Simulation summary

formula  space group  case  functional  remark  result
VHoO4  No. 141  (110) slab, top layer 2 O, then HoV, from the bulk band edges  DFT (r2SCAN)  4f levels left out  electron affinity χ 4.9 eV
In2Ba3P4  No. 15  In-site vacancy  r2SCAN+rVV10 with HSE06 band edges  further charges may be stable  0–0 transition energy for electron capture starting from charge state +1 1.05 eV; Franck–Condon shift for electron capture at charge +1 0.68 eV; average vibrational quantum for electron capture by a centre of charge +1 12 meV; lower limit on the Huang–Rhys factor for electron capture by a center of charge +1 56.0; classical ΔE_b for nonradiative electron capture at charge +1 0.05 eV
ZrOs  Pm-3m  -  DFT (r2SCAN)  -  N(E_F) including spin-orbit coupling 0.18 per eV per atom; cohesive energy per atom with spin-orbit coupling (SOC) 7.30 eV/atom
IrZr  No. 221  (100) slab, top layer half a plane of Ir, then Zr  DFT (r2SCAN)  -  surface formation energy 1.9 J/m²
SnTiO4  No. 109  O-site vacancy, 8b site (0, 0.2, 0.24)  r2SCAN with HSE06 band edges  further charges may be stable  charge-state transition level (+2/0) referenced to the VBM 2.63 eV; charge-state transition level (+2/0) under the CBM 0.81 eV
LaRhO3  Pnma  interstitial H  r2SCAN with HSE06 band edges  -  0–0 transition energy for hole capture starting from charge state 0 1.76 eV; Franck–Condon shift for hole capture at charge 0 0.63 eV; free-to-bound emission peak (radiative hole capture, initial q = 0) 1.13 eV; spectral width of the emission at T = 300 K (h⁺ capture, initial q = 0) 0.47 eV
Ac2SiI2  R-3m  -  r2SCAN+rVV10  -  single-layer thickness (outermost atoms, center to center) 7.71 Å; layer strain upon isolation from the bulk 0.0 %; center-to-center distance between adjacent layers in the bulk 11.01 Å; minimum interatomic separation between neighbouring layers 4.26 Å
Mg5SeS4  I4/mmm  Se on S's site, site 4e at 0 0 0.1  r2SCAN with HSE06 band edges  -  number of unpaired electrons (q = +1) 1; number of unpaired electrons (q = 0) 0.00
ordered AgGa0.5Al0.5Se2  No. 82  Ga antisite on the Ag site, 2a (0, 0, 0), allowed μ_i giving the lowest defect ΔH_f  r2SCAN+rVV10 with HSE06 band edges  further charges may be stable  formation energy at the VBM for charge state +2 -0.52 eV; formation energy at the VBM for charge state +1 0.49 eV; formation energy at the VBM for charge state 0 1.59 eV
Ta3GdO9  No. 12  (001) slab, top layer Gd, then 2 O  DFT (r2SCAN)  -  average surface stress (f_xx + f_yy)/2 (positive in tension) 2.5 N/m
Zn3AgSr4  No. 25  (100) slab, top layer Sr2AgZn, then Sr2Zn2  DFT (r2SCAN)  -  E_vac − E_F 2.8 eV
In6Y11Ge4  No. 139  (110) slab, top layer 2 Y (out of Y4In), then Y4In6Ge2  DFT (r2SCAN)  -  E_vac − E_F 3.1 eV